Computed values

Compound; Symmetry; System; Theory; Remark; Result
barium indium niobate; Fm-3m, no. 225; indium 3d5/2 core state; HSE06 hybrid DFT; -; binding energy from the valence band top 439.20 eV
silver orthoborate; R-3c, no. 167; -; r2SCAN meta-GGA; -; "energy above hull 0.0 meV/atom; cohesive energy 4.36 eV/atom; density 6.66 g/cm³"
BaPd2P4; I4/mmm; -; r²SCAN+SOC; The undoped crystal's own electrons and holes change the coefficient by 10 μV/K or more up to 10²¹ per cm³ at 300 K, up to 10²¹ at 600 K and up to 10²¹ at 900 K, and the second set's often at heavier doping and lower temperature too. Those values hang on the overlap, and on giving electrons and holes the same relaxation time. r2SCAN can close a real gap. HSE06 gives these bands no gap; "undoped Seebeck coefficient (a, 300 K) 25 μV/K; undoped Seebeck coefficient (a, 600 K) 36 μV/K; undoped Seebeck coefficient (a, 900 K) 33 μV/K; undoped Seebeck coefficient (c, 300 K) 15 μV/K; undoped Seebeck coefficient (c, 600 K) 23 μV/K; undoped Seebeck coefficient (c, 900 K) 23 μV/K"
V3AsTe3; P63/m, no. 176; -; r2SCAN meta-GGA; -; "rms displacement along one axis at 298 K (V) 0.082 Å; rms displacement along one axis at 298 K (As) 0.083 Å; rms displacement along one axis at 298 K (Te) 0.083 Å"